Simulation summary

crystal; system; functional; remark; result
the reaction CH3CH(CH3)NH* → CH3CH(CH3)N* + H* on Si-terminated NiSi2(111); -; RPBE//rev-vdW-DF2; -; activation barrier from the adsorbed reactant 1.90 eV
amorphous InGaZnO_x (In/Ga/Zn molar ratio 3/1/2); "Ga atom (bonded to 4 O; 2.88 Å from the defect) at an O vacancy holding two H (charge 0; as two H on metals; the missing O was bonded to 2 In and 1 Ga; nearest metals Ga at 1.8 Å, In at 2.1 Å, In at 2.4 Å, Ga at 3.4 Å and Zn at 3.5 Å)"; HSE06 on r2SCAN geometries; "such values missed their lab check; a learned potential made the glass"; quadrupole coupling C_Q of ⁷¹Ga 13.3 MHz
Al₀.₇₅Sc₀.₂₅N in the zinc blende structure with compensating vacancy concentrations of 4.17% on the cation sublattice and 4.17% on the nitrogen sublattice; fully relaxed Al₃₄Sc₁₂N₄₆ supercell, one special quasi-random structure; GGA-PBEsol; -; lattice constant a 4.476 Å
reaction intermediate for cleavage of the Ga–O bond in Ga(OH)F(H₂O)-OGa(OH)₂(H₂O) (Ga₂O₃ cluster model) by HF in aqueous solution; "3 further explicit waters, etchant at 1 mol/L, a path on which the metal first binds the new group; at this point: with the bond whole and a new group other than water on the metal"; ωB97M-V/SMD//B3LYP-D4; -; "Ga-O Wiberg bond order (bond to the leaving group) 0.40; intrinsic atomic orbital charge on the central Ga 1.37 e; intrinsic atomic orbital charge on the leaving O -0.83 e"
wurtzite Al₀.₆₇Sc₀.₃₃N with 12.5% Lu on the cation sublattice; zero stress, one Al₂₆Sc₁₆Lu₆N₄₈ SQS supercell, best unconstrained minimum-energy path found for switching 48 f.u.; r2SCAN+rVV10; -; "volume per cation site (at the transition state) 24.00 Å³; c/a ratio (at the transition state) 1.389; calculated band gap (at the transition state) 2.1 eV"
gas-phase dissociation Ga(C5Me5)Me → Ga(C5Me5) + CH3; -; r2SCAN-D4//ωB97X-D3(BJ); not checked against measurements; bond dissociation energy at 0 K 0.36 eV
hydroxylated β-Ga₂O₃(010) (initially 5.8 terminal and 5.8 bridging OH/nm²) with 11.6 OH/nm² replaced by F; removal of one surface atom as GaF3(g), lateral cell area of 1.37 nm²; HSE06//r2SCAN+rVV10; "not checked against measurements; a rebuilt layer, which a real surface needn't reach; an upper bound"; removal energy (at the easiest site found, with any ligands taken from the surface) 4.24 eV
Ir growth on Ir(111) by thermal ALD, half-cycle A: IrCl(CO)₃, half-cycle B: N₂O; doses: 10 Pa for 2 s then 100 Pa for 10 s, with 5 s purges; a mean-field microkinetic model on optB88-vdW//rev-vdW-DF2 (worse than guessing on published processes); "this model missed its lab check; the model has no sink for the precursor's carbon, so any that stays limits growth; self-limited growth; growth may be false, as it's under a layer whose volatility is assumed"; net Ir growth per cycle (200 °C) 1.8 atoms/nm²
the reaction CH2CNHC* → CH2CNC* + H* on Rh(111); -; harmonic transition-state theory on optB88-vdW//rev-vdW-DF2; the same calculation in rev-vdW-DF2 missed its lab check on barriers; "log10 of the forward rate constant in s⁻¹ (200 °C) 0.5; log10 of the forward rate constant in s⁻¹ (300 °C) 2.7; log10 of the forward rate constant in s⁻¹ (400 °C) 4.3; log10 of the backward rate constant in s⁻¹ (300 °C, per site at unit coverages) 1.4"
Mo(CH₃)Cl₂* fragmentation step giving MoCl₂* + CH₃* on an Mo(110) slab; -; harmonic transition-state theory on rev-vdW-DF2; this method missed its lab check on barriers; "log10 of the forward rate constant in s⁻¹ (200 °C) 12.4; log10 of the forward rate constant in s⁻¹ (300 °C) 12.5; log10 of the forward rate constant in s⁻¹ (400 °C) 12.5; log10 of the backward rate constant in s⁻¹ (300 °C, per site at unit coverages) 5.7"
clean W(110); "reaction [C5H4N]* + HfCp(NMe2)3 → NMe2* + [C5H4N]Hf(C5H5)(NMe2)2* (HfCp(NMe2)3 = (cyclopentadienyl)tris(dimethylamido)hafnium) at a full inhibitor layer of pyridine (bound by pyridine → C5H4N* + ½ H2; 4.7 per nm²), less one molecule per cell,, lateral cell area: 1.48 nm²"; optB88-vdW//r2SCAN+rVV10; "not checked against measurements; a structure isn't fully relaxed; from a constrained structure, not a true saddle"; "transition-state energy (relative to the separated reactants) 2.15 eV; activation barrier (from the adsorbed state) 3.28 eV"
bare Ru(0001); "bis(ethylcyclopentadienyl)ruthenium adsorbed on a full inhibitor layer of C6H6 (bound by C6H6 → C6H6*; 2.5 per nm²), less one molecule per cell,, 1.57 nm² cell"; r2SCAN+rVV10; not checked against measurements; molecular adsorption energy (negative if bound) -0.95 eV
amorphous InGaZnO_x (In/Ga/Zn molar ratio 1/3/6); "O atom (bonded to 1 In and 3 Zn; 3.27 Å from the defect) at an O vacancy (charge +2; the missing O was bonded to 1 Ga and 3 Zn; nearest metals Ga at 2.1 Å, Zn at 2.4 Å, Zn at 2.4 Å, Zn at 2.6 Å and Zn at 2.9 Å)"; r2SCAN meta-GGA; "such values missed their lab check; a learned potential made the glass; includes a lasting rearrangement of the glass"; "quadrupole coupling C_Q of ¹⁷O 2.01 MHz; field-gradient asymmetry η 0.26"
an O vacancy holding one H in amorphous In-Ga-Zn oxide (In:Ga:Zn = 4:2:3); charge +1, with H bonded to Zn at 1.82 Å, Zn at 1.82 Å, In at 2.13 Å, and 2.67 Å from the nearest O; r2SCAN meta-GGA; "a learned potential made the glass; this method's wavenumbers just missed their lab check"; "highest harmonic wavenumber of H 1139 cm-1; Bader charge of H -0.49 e"
dissociative electron ionisation of an isolated YOBr molecule into YO⁺, atomic bromine and 2 outgoing electrons; -; B2GP-PLYP-D3(BJ)//ωB97X-D3(BJ); not checked against measurements; thermochemical threshold energy at 0 K 10.25 eV
freestanding (1̄11)-oriented monoclinic HfO₂ (P21/c) thin film with a thickness of 6 cation layers; adsorbate-free, 2 Al substituted for Hf and 1 O removed per 44 Å² cell, Al one cation layer below the outermost; r2SCAN on r2SCAN+rVV10 geometries; the same calculation in r2SCAN+rVV10 missed its lab check; segregation energy from the film's middle (negative if favorable) -0.335 eV per Al
the gas-phase reaction SiCl3N(C(CH3)(NCH3))(CH3) → SiCl3N(C(CH3)(N))(CH3) + CH3; -; CCSD(T)//PBE0-D3(BJ); not checked against measurements; reaction enthalpy at 298 K 346.2 kJ/mol
amorphous Al2O3 with 7.2 OH per nm²; reaction HfCp2Me2 → Hf(C5H5)2Me* + Me* (HfCp2Me2 = bis(cyclopentadienyl)dimethylhafnium), 1.11 nm² cell, gas at 10 Pa; transition-state theory on HSE06-D3(BJ)//r2SCAN+rVV10; "r2SCAN+rVV10 missed its lab check on sticking probabilities; includes a surface proton's move; one patch of a glass that a learned potential made; other bonds change too; the slab has a lower form; with estimated vibrations"; log10 of the rate constant of the reaction from the adsorbed state in s⁻¹ (250 °C) 2.2
Cu₂O(100) with 5.6 bridging OH/nm² (model of native copper oxide); reaction O-H* + HfCp(OMe)3 → O-Hf(OMe)3* + CpH (HfCp(OMe)3 = (cyclopentadienyl)trimethoxohafnium), lateral cell area: 1.43 nm²; HSE06-D3(BJ)//r2SCAN+rVV10; r2SCAN+rVV10 missed its lab check on barriers; "activation barrier (from the adsorbed state) 0.93 eV; transition-state energy (relative to the separated reactants) -0.39 eV"
4-formula-unit SrTiO₃ perovskite supercell with 1 Hf substituted for Ti; (111)-oriented P1 film, misfit strain um = +2%, pseudocubic lattice vectors ordered a ≤ b ≤ c; r2SCAN+rVV10; "not checked against measurements; for one orientation of the dopants; omits the quantum motion that keeps real SrTiO3 non-polar; includes local shifts around the defects"; "mean polar displacement of Ti along a 0.069 Å; mean polar displacement of Ti along b 0.066 Å; mean polar displacement of Ti along c 0.092 Å"
hydrogen interstitial (H_i) in amorphous In-Zn oxide with In:Zn = 1:3; averaged over sites; DD-PBE0 + transition-state theory with r2SCAN prefactors; "a learned potential made the glass; not checked against measurements; in r2SCAN it would probably ionise first at some sites; a larger cell would probably lower r2SCAN's barrier at some sites"; "log10 of the lowest-barrier hop's rate per second (charge -1, H moves among the metals, at 100 °C) 3.7; log10 of the lowest-barrier hop's rate per second (charge -1, H moves among the metals, at 250 °C) 6.4; log10 of the lowest-barrier hop's rate per second (charge -1, H moves among the metals, at 400 °C) 7.8"
gaseous Ni(allyl)2; name: bis(allyl)nickel; ωB97M-V//ωB97X-D3(BJ); -; "Ni 3d share of the orbital emptied by vertical ionization 91 %; Ni 4s share of the orbital emptied by vertical ionization 4 %; root-mean-square radius of the orbital emptied by vertical ionization 0.9 Å"
P replacing one S atom in an isolated Janus MoSSe monolayer of 2H type; -; r2SCAN+rVV10; not checked against measurements; formation energy when neutral (from black P and α-S) 1.93 eV
clean Cu(111); "reaction Ru(EtCp)2 → Ru(EtCp)* + EtCp* (Ru(EtCp)2 = bis(ethylcyclopentadienyl)ruthenium) at a full inhibitor layer of CF3COOH (bound by CF3COOH → C2O2F3* + ½ H2; 6.1 per nm²), less one molecule per cell,, surface cell area 1.48 nm², p = 10 Pa"; transition-state theory on r2SCAN+rVV10; "not checked against measurements; a surface atom is drawn up, over an unknown barrier; from a constrained structure, not a true saddle; the adsorbed precursor is ionized, so this holds only at about one per cell; the inhibitors move aside, over an unknown barrier; with estimated vibrations"; "log10 of the prefactor of the reaction from the adsorbed state in s⁻¹ (250 °C) 13.9; log10 of the rate constant of the reaction from the adsorbed state in s⁻¹ (250 °C) -29.5"